β-Si3N4(0001) with 6.0 NH2 and 6.0 NH per nm², band of the symmetric N-H stretch of weakly hydrogen-bonded NH2 bonded to Hf and Si (the lower in wavenumber of 2 such; one mode per cell) at the reacting site before the step N-HfCl(NH2)2* + NH3 → N-Hf(NH2)3* + HCl (earlier: HfCl4 binds at N-H and loses Cl as HCl, then NH3 replaces the grafted group's Cl with NH2, releasing HCl (twice)), 1.5 nm² cell by r²SCAN+rVV10 (remark: such values missed their lab check in r2SCAN+rVV10; rough for a hydrogen-bonded group) => ν_anh (Morse estimate) 3220 cm^-1